First-principles data

We ran r2SCAN+rVV10 on monoclinic (P21/c) ZrO2 where Y and Ga occupy 6.25% and 6.25% of the cation sites and compensating vacancies occupy 3.12% of the O sites (no applied stress, one SQS realization with cell contents Zr28Y2Ga2O62) and found that its O effective coordination number is 3.3 and its d_mean(O), bond length is 2.129 Å. We ran ωB97M-V//ωB97X-D3(BJ) on the gas-phase dissociative electron attachment e⁻ + GaH2(OtBu) → GaH2⁻ + OtBu (remark: not checked against measurements) and found that its minimum energy thermochemically required for the reaction at 0 K is 2.85 eV. When gaseous CrS2⁻ (quartet, anion of: chromium disulfide) is calculated with ωB97X-D3(BJ), the ω_harm (mode 1 of 3, numbered by increasing wavenumber) is 13 cm^-1, the ω_harm (mode 2 of 3, numbered by increasing wavenumber) is 420 cm^-1 and the ω_harm (mode 3 of 3, numbered by increasing wavenumber) is 591 cm^-1. When wurtzite Al0.67Sc0.33N with Be on 4.17% of the cation sites and O on 4.17% of the anion sites (stress-free, one quasi-random Al30Sc16Be2N46O2 cell) is calculated with r2SCAN+rVV10, the mean qB(Al) is 2.50 e, the mean qB(Sc) is 1.89 e, the mean qB(Be) is 1.73 e, the mean qB(N) is -2.29 e and the mean qB(O) is -1.58 e. When the (Si_{Hf}–F_{i}) defect complex in monoclinic HfO2 [P21/c] (charge -1, C1 symmetry, local vibrational mode: the 4th highest of 4) is calculated with r²SCAN (remark: its lab check passed, but had no case like this), the harmonic frequency ω is 911 cm^-1, the harmonic frequency with the defect's ²⁸Si replaced by ³⁰Si is 906 cm^-1 and the harmonic wavenumber after ¹⁶O → ¹⁸O isotopic substitution of one oxygen atom 1.63 Å from the defect's silicon is 878 cm^-1. We ran HSE on a Ga atom (bonded to 4 O at 1.82 to 1.86 Å; 6.9 Å into the amorphous In3GaZn2O8 from the interface) in a stack of amorphous HfO2 on amorphous In3GaZn2O8 (remark: one small model of the interface) and found that its IAO-derived net atomic charge q(Ga) in the ground state is 1.02 e. When the etch step (*O)4Si + HF(g) + HF(g) → (*O)3SiF + *OH + HF(g) (HF breaking the Si-O back bond, with a second HF as the proton's relay) on bare α-quartz SiO2(0001), closed by siloxane bridges (1.44 nm² surface cell) is calculated with transition-state theory on r2SCAN+rVV10 (remark: this method missed its lab check on barriers; a higher saddle may lie on the way; a lower path may exist), the decadic logarithm of the barrier-crossing rate constant in s⁻¹ from the adsorbed state at 25 °C is -38.0, the decadic logarithm of the barrier-crossing rate constant in s⁻¹ from the adsorbed state at 250 °C is -17.3 and the decadic logarithm of the barrier-crossing rate constant in s⁻¹ from the adsorbed state at 600 °C is -6.3. We ran LAK on r2SCAN geometries on an O atom (neighbours Ga at 1.82 Å (which has 4 O), Zn at 1.99 Å (5 O), In at 2.08 Å (6 O); 3.38 Å from the defect) at an O vacancy (charge 0; the missing O was bonded to 1 In and 2 Ga; nearest metals Ga at 1.5 Å, In at 1.7 Å, Ga at 2.9 Å, In at 3.0 Å and Zn at 3.2 Å) in In-Ga-Zn oxide (amorphous, 4:2:3 metal atomic ratio) (remark: such values missed their lab check; a learned potential made the glass) and found that its oxygen-17 quadrupolar coupling C_Q is 4.66 MHz and its ηQ is 0.48.